PBE run on Sn3ZrPtS7 in I4mm (remark: doubtful: it includes the strain energy of another functional's geometry) finished: formation energy per atom = -0.41 eV atom⁻¹
PET-OMat-S (machine-learned potential) run on GeNiSi in F4̄3m, no. 216 finished: wavenumber of the lowest-lying optical phonon at the Brillouin zone centre (negative if imaginary) = 216.4 cm⁻¹